When HgS (phase not stated) is measured, the ionisation energy is 5.9 eV (photoelectric threshold). PBEsol gives the (10-10) facet of wurtzite HgS (10.8 Å film) an E_vac − E_VBM of 5.48 eV.